With GGA-PBEsol, we obtain for trigonal SnGeSi4 [P3m1] a bulk modulus B_0 of 76 GPa.
With GGA-PBEsol, we obtain for tetragonal Ag3Sc2Au2Zn [P-4m2] a bulk modulus B_0 of 117 GPa.
Calculations on Hf2OSe [P63/mmc] with GGA-PBEsol yield a bulk modulus B_0 of 167 GPa.
With GGA-PBEsol, we obtain for cubic RbKSe [F-43m] a bulk modulus B_0 of 16 GPa.
With GGA-PBEsol, we obtain for rhombohedral MgYScHfO6 [R3] a bulk modulus B_0 of 152 GPa.
With GGA-PBEsol, we obtain for orthorhombic Ta2IrCo5 [Amm2] a bulk modulus B_0 of 287 GPa.
With r²SCAN, we obtain for cubic NbMo [Pm-3m] a bulk modulus B_0 of 227 GPa.
With GGA-PBEsol, we obtain for rhombohedral Mg2Zn3S4Te [R3m] a bulk modulus B_0 of 61 GPa.